According to DD-r²SCANH with spin-orbit coupling, orthorhombic SnTiZn2N4 (Pmn2_1) has an excess of the least direct gap over the band gap by DD-r2SCANH of 0.08 eV.
According to DD-r²SCANH with spin-orbit coupling, orthorhombic CaBaCs4H8 (Cmmm) has an excess of the least direct gap over the band gap by DD-r2SCANH of 0.01 eV.
At the DD-r²SCANH level, rhombohedral CuErO2 (R-3m) (remark: 4f levels left out) shows an excess of the least direct gap over the band gap by DD-r2SCANH of 0.08 eV.
According to DD-r²SCANH with spin-orbit coupling, cubic In5La3O12 (Ia-3d) has an excess of the least direct gap over the band gap by DD-r2SCANH of 0.00 eV.
According to DD-r²SCANH with spin-orbit coupling, rhombohedral GaYS2 (R-3m) has an excess of the least direct gap over the band gap by DD-r2SCANH of 1.11 eV.
According to DD-r²SCANH with spin-orbit coupling, tetragonal Bi2O2Se (I4/mmm) has an excess of the least direct gap over the band gap by DD-r2SCANH of 0.82 eV.
According to DD-r²SCANH with spin-orbit coupling, 3R-RhCuO2 has an excess of the least direct gap over the band gap by DD-r2SCANH of 0.64 eV.
At the DD-r²SCANH with spin-orbit coupling level, tetragonal W2LuNaO8 (I-4) shows an excess of the least direct gap over the band gap by DD-r2SCANH of 0.00 eV.